formula & symmetry & case & functional & frequency below which phonons contribute 50% of κL in 100 nm grains [1/cm] & frequency below which phonons contribute 90% of κL in 100 nm grains [1/cm] \\
\hline
In4Sn3O12 & P1 & at 300 K & DFT-r2SCAN & 59 & 207 \\